First-principles data

CaLiSb [No. 62] by r2SCAN shifted to the HSE06 gap → refractive index at 589 nm (along a) 3.67, refractive index at 589 nm (along b) 3.72, refractive index at 589 nm (along c) 3.65
rock salt PbPo by r2SCAN+rVV10 → electron density of states mass 0.30 m_e, effective density of conduction states at 300 K 4.2e+18 per cm³, distance to the next conduction band 0.75 eV, hole mass 0.15 m_e, hole density of states mass 0.53 m_e, effective density of valence states at 300 K 9.8e+18 per cm³
Ga$_{2}$CuTi$_{3}$ [No. 123] by DFT-r2SCAN → bulk modulus 129 GPa
Ge$_{2}$Br$_{3}$F [No. 12] by DFT-HSE06 → theoretical band gap 3.27 eV
Ca$_{4}$SiAs [No. 123] by DFT-r2SCAN → unscreened plasma energy of free electrons 2.62 eV, least unscreened plasma energy over polarisations 2.53 eV, lowest plasmon 0.89 eV, width of clear window above plasmon 0.54 eV, sunlight absorbed by an opaque piece 70 %, daylight through a 10 nm film 54 %
ordered Zr$_{0.5}$Ti$_{0.5}$Cu [No. 225] by DFT-r2SCAN → mean Bader charge (Zr) 1.35 e, mean Bader charge (Ti) 1.13 e, mean Bader charge (Cu) -1.24 e
C9H18N2O3S [P-1] by r2SCAN+rVV10 → volume 8.5 Å³/atom
CdCsI$_{3}$ [No. 12] by r2SCAN+rVV10 → energy above hull 16 meV/atom, cohesive energy 2.44 eV/atom, density 4.58 g/cm³, formation energy with spin-orbit coupling -1.130 eV/atom
TlAgCa [No. 187] by DFT-r2SCAN → states at Fermi level with spin-orbit coupling 0.46 per eV per atom
Ga$_{2}$AuCuO$_{4}$ [No. 187] by DFT-r2SCAN → distance to the next valence band 0.20 eV
MnHAsO$_{4}$·H$_{2}$O [No. 4] by r2SCAN+U+rVV10 shifted to the HSE06 gap → onset of direct absorption at 1 per μm 4.65 eV, theoretical onset above band gap 0.89 eV, onset of direct absorption at 10 per μm 5.60 eV, direct absorption at 589 nm 0.00 per μm, efficiency of an ideal solar cell 0.5 μm thick by direct absorption 0.0 %
Ag$_{2}$TmDyTe$_{4}$ [No. 35] by r2SCAN+rVV10 → distance to the next valence band 0.16 eV